DFT results

r2SCAN+rVV10 with HSE06 band edges gives the rock-salt KF(100)/cubic Si(110) heterojunction, fit 4 a valence band offset of the film with respect to the substrate of -4.55 eV and a conduction band offset of the film with respect to the substrate of 2.74 eV.
r2SCAN+rVV10 with HSE06 band edges gives the rock-salt MgO(100)/cubic CoAl2O4(100) heterojunction a valence band offset of the film with respect to the substrate of -0.0145 eV and a conduction band offset of the film with respect to the substrate of 1.59 eV.
r2SCAN+rVV10 with HSE06 band edges gives the orthorhombic perovskite NaMgF3(001)/rhombohedral LaAlO3(10-14) heterojunction a valence band offset of the film with respect to the substrate of -3.10 eV and a conduction band offset of the film with respect to the substrate of 1.27 eV.
r2SCAN+rVV10 with HSE06 band edges gives the cubic BaTe(100)/cubic CdTe(110) heterojunction a valence band offset of the film with respect to the substrate of -0.233 eV and a conduction band offset of the film with respect to the substrate of 0.520 eV.
r2SCAN+rVV10 with HSE06 band edges predicts that the cubic Ar(110)/monoclinic Al2Ge2O7(110) heterojunction, fit 2 has a valence band offset of the film with respect to the substrate of -2.27 eV and a conduction band offset of the film with respect to the substrate of 2.48 eV.
r2SCAN+rVV10 with HSE06 band edges predicts that the cubic ZnS(110)/rhombohedral GeTe(11-20) heterojunction has a valence band offset of the film with respect to the substrate of -1.73 eV and a conduction band offset of the film with respect to the substrate of 0.971 eV.
r2SCAN+rVV10 with HSE06 band edges gives I41/amd ScPO4(100) on P42/mnm TiO2(110) a valence band offset of the film with respect to the substrate of -1.47 eV and a conduction band offset of the film with respect to the substrate of 1.86 eV.
r2SCAN+rVV10 with HSE06 band edges predicts that P63mc CdBr2(0001) [4H polytype] on I222 Ag2BaSnS4(100), fit 2 has a valence band offset of the film with respect to the substrate of -2.88 eV and a conduction band offset of the film with respect to the substrate of -0.311 eV.
r2SCAN+rVV10 with HSE06 band edges predicts that the rock-salt LiF(100)/orthorhombic RbO(013) heterojunction, fit 3 has a valence band offset of the film with respect to the substrate of -7.27 eV and a conduction band offset of the film with respect to the substrate of 1.08 eV.
r2SCAN+rVV10 with HSE06 band edges predicts that the trirutile MgTa2O6(100)/P-AuBr(001) heterojunction has a valence band offset of the film with respect to the substrate of -3.01 eV and a conduction band offset of the film with respect to the substrate of -1.07 eV.
r2SCAN+rVV10 with HSE06 band edges predicts that the monoclinic SrSiO3(10-1)/rhombohedral NiBr2(0001) heterojunction has a valence band offset of the film with respect to the substrate of -0.825 eV and a conduction band offset of the film with respect to the substrate of 2.35 eV.
r2SCAN+rVV10 with HSE06 band edges gives the orthorhombic YAlO3(100)/ferroelectric orthorhombic HfO2(100) heterojunction, fit 2 a valence band offset of the film with respect to the substrate of -0.119 eV and a conduction band offset of the film with respect to the substrate of 1.20 eV.